First-principles data

SCAN predicts that Ga2AlAsNP (C222_1) (remark: doubtful: it includes the strain energy of another functional's geometry) has a ΔH_mix relative to Ga2AlAs2P (I-4m2) and Ga2AlN2P (I-4m2) of 49.17 meV per atom.